r2SCAN meta-GGA gives an O atom (bonded to 1 Ga and 2 Zn at 1.77 to 1.95 Å) in a-InGaZnO₄ (low density, 5.24 g/cc) (quenched structure 7, no defects) (remark: such values missed their lab check; a learned potential made the glass) an oxygen-17 quadrupolar coupling C_Q of 4.67 MHz and an EFG asymmetry parameter η of 0.38.